crystal; system; theory; remark; result
bixbyite indium(III) oxide; cadmium incorporated on the indium sublattice (Cd_{In}), charge +1, spin 1, on the In site with 6 O at a mean 2.19 Å, about C2 symmetry; r²SCAN on HSE06 geometries; a lower, rearranged state exists; "total spin population on the Cd atoms 0.10 electrons; total spin population on the In atoms -0.05 electrons; total spin population on the O atoms 1.96 electrons"
gallium(III) nitride; pair made of cadmium incorporated on the gallium sublattice and cadmium incorporated on the gallium sublattice (Cd_{Ga}–Cd_{Ga}), charge -1, spin 1/2, about Cs symmetry; PBEsol on HSE06 geometries; -; "total spin population on the Cd atoms 0.07 electrons; total spin population on the Ga atoms 0.01 electrons; total spin population on the N atoms 0.92 electrons"